According to BEEF-vdW, RuOs₂Pd₄ (space group C2/m) has a DOS within ~0.4 eV of E_F of 1.142 states/eV per atom and an E_mix (ref. Os₃Pd₄ and Ru₃Pd₄, both C2/m) of -3.606 meV atom⁻¹.

According to DFT (PBEsol), V₅Mo (space group P3̄m1) has a DOS within ~0.4 eV of E_F of 1.378 states/eV per atom.